Computed values

Calculations on a Cu-on-Pd substitution (next to 6 Ca and 3 Sn) in CaPdSn (space group P31m) (1/9 substitution) with PBEsol yield a substitution energy of 1.21 eV.
With PET-OMat-S (machine-learned potential), we obtain for PdMnNi3 (space group Imm2) an atomic volume of 12.2 Å3/atom.